{"formula": "tetragonal ZrTbSb", "sg": "No. 139", "xc": "r2SCAN+rVV10", "rigidity modulus [GPa]": 45.6, "Young's modulus [GPa]": 116, "Poisson's ratio": 0.28, "D_calc [g/cm3]": 8.19, "B [GPa]": 87.0, "universal anisotropy index (5G_V/G_R + K_V/K_R − 6)": 0.65}
{"formula": "triclinic C24H14O4", "sg": "No. 2", "xc": "r2SCAN+rVV10", "rigidity modulus [GPa]": 5.7, "Young's modulus [GPa]": 15.1, "Poisson's ratio": 0.32, "D_calc [g/cm3]": 1.51, "B [GPa]": 12.7, "universal anisotropy index (5G_V/G_R + K_V/K_R − 6)": 8.0}
{"formula": "orthorhombic AlPtNd", "sg": "No. 62", "xc": "DFT-r2SCAN", "rigidity modulus [GPa]": 30.8, "Young's modulus [GPa]": 84.5, "Poisson's ratio": 0.37, "D_calc [g/cm3]": 9.69, "B [GPa]": 109, "universal anisotropy index (5G_V/G_R + K_V/K_R − 6)": 0.71}
{"formula": "cubic Al2Y6C", "sg": "No. 225", "xc": "DFT-r2SCAN", "rigidity modulus [GPa]": 45.5, "Young's modulus [GPa]": 109, "Poisson's ratio": 0.20, "D_calc [g/cm3]": 4.35, "B [GPa]": 61.3, "universal anisotropy index (5G_V/G_R + K_V/K_R − 6)": 0.10}
{"formula": "monoclinic Mo3Er2Si4", "sg": "No. 14", "xc": "DFT-r2SCAN", "rigidity modulus [GPa]": 108, "Young's modulus [GPa]": 267, "Poisson's ratio": 0.24, "D_calc [g/cm3]": 8.23, "B [GPa]": 170, "universal anisotropy index (5G_V/G_R + K_V/K_R − 6)": 0.08}
{"formula": "tetragonal Ni9V2Sb", "sg": "No. 123", "xc": "DFT-r2SCAN", "rigidity modulus [GPa]": 85.9, "Young's modulus [GPa]": 227, "Poisson's ratio": 0.32, "D_calc [g/cm3]": 9.05, "B [GPa]": 210, "universal anisotropy index (5G_V/G_R + K_V/K_R − 6)": 0.34}
{"formula": "tetragonal Zn2Rh4NiTi", "sg": "No. 123", "xc": "DFT-r2SCAN", "rigidity modulus [GPa]": 89.9, "Young's modulus [GPa]": 236, "Poisson's ratio": 0.31, "D_calc [g/cm3]": 10.1, "B [GPa]": 212, "universal anisotropy index (5G_V/G_R + K_V/K_R − 6)": 0.46}
{"formula": "tetragonal In12TiLa3", "sg": "No. 123", "xc": "DFT-r2SCAN", "rigidity modulus [GPa]": 27.6, "Young's modulus [GPa]": 71.0, "Poisson's ratio": 0.29, "D_calc [g/cm3]": 7.45, "B [GPa]": 55.3, "universal anisotropy index (5G_V/G_R + K_V/K_R − 6)": 0.09}
{"formula": "triclinic WCa2N3", "sg": "No. 2", "xc": "DFT-r2SCAN", "rigidity modulus [GPa]": 38.5, "Young's modulus [GPa]": 101, "Poisson's ratio": 0.32, "D_calc [g/cm3]": 5.55, "B [GPa]": 87.9, "universal anisotropy index (5G_V/G_R + K_V/K_R − 6)": 1.6}
{"formula": "monoclinic Ti5CsTe8", "sg": "No. 12", "xc": "r2SCAN+rVV10", "rigidity modulus [GPa]": 26.6, "Young's modulus [GPa]": 65.9, "Poisson's ratio": 0.24, "D_calc [g/cm3]": 6.00, "B [GPa]": 41.9, "universal anisotropy index (5G_V/G_R + K_V/K_R − 6)": 0.30}
{"formula": "Fe5GeB2", "sg": "I4/mcm", "xc": "DFT-r2SCAN", "rigidity modulus [GPa]": 114, "Young's modulus [GPa]": 287, "Poisson's ratio": 0.26, "D_calc [g/cm3]": 7.55, "B [GPa]": 194, "universal anisotropy index (5G_V/G_R + K_V/K_R − 6)": 0.32}
{"formula": "TaWCr2", "sg": "Fm-3m", "xc": "DFT-r2SCAN", "rigidity modulus [GPa]": 109, "Young's modulus [GPa]": 288, "Poisson's ratio": 0.32, "D_calc [g/cm3]": 13.8, "B [GPa]": 267, "universal anisotropy index (5G_V/G_R + K_V/K_R − 6)": 0.52}
{"formula": "trigonal Ru3WSc2", "sg": "No. 164", "xc": "DFT-r2SCAN", "rigidity modulus [GPa]": 103, "Young's modulus [GPa]": 265, "Poisson's ratio": 0.29, "D_calc [g/cm3]": 10.2, "B [GPa]": 209, "universal anisotropy index (5G_V/G_R + K_V/K_R − 6)": 0.25}
{"formula": "orthorhombic AuPdRhHf", "sg": "No. 47", "xc": "DFT-r2SCAN", "rigidity modulus [GPa]": 92.9, "Young's modulus [GPa]": 242, "Poisson's ratio": 0.30, "D_calc [g/cm3]": 15.1, "B [GPa]": 206, "universal anisotropy index (5G_V/G_R + K_V/K_R − 6)": 0.32}
{"formula": "orthorhombic SnZr3C", "sg": "No. 63", "xc": "DFT-r2SCAN", "rigidity modulus [GPa]": 77.3, "Young's modulus [GPa]": 194, "Poisson's ratio": 0.26, "D_calc [g/cm3]": 7.06, "B [GPa]": 129, "universal anisotropy index (5G_V/G_R + K_V/K_R − 6)": 0.77}
{"formula": "cubic In2La6CN", "sg": "No. 225", "xc": "DFT-r2SCAN", "rigidity modulus [GPa]": 43.6, "Young's modulus [GPa]": 107, "Poisson's ratio": 0.22, "D_calc [g/cm3]": 6.42, "B [GPa]": 64.2, "universal anisotropy index (5G_V/G_R + K_V/K_R − 6)": 0.03}